First-principles data

Pd (palladium) [Fm-3m, no. 225], interstitial S diffusion
functional: PBEsol on rescaled r2SCAN geometries
remark: not checked against measurements; run without spin, though r2SCAN would give the crystal moments
3D migration energy barrier Em without zero-point correction: 1.27 eV
3D diffusion barrier with r2SCAN zero-point correction: 1.25 eV

Ti2AlC [P63/mmc, no. 194], interstitial H diffusion
functional: RPBE on rescaled r2SCAN geometries
remark: not checked against measurements
3D migration energy barrier Em without zero-point correction: 1.85 eV
3D diffusion barrier with r2SCAN zero-point correction: 1.90 eV